First-principles data

When ordered BaZr0.5Ti0.5O3 (Fm-3m) (+1% uniaxial strain along [001]) is calculated with GGA-PBE (remark: doubtful: it includes the strain energy of another functional's geometry), the E(ε) − E(0) is -1.215 meV per atom.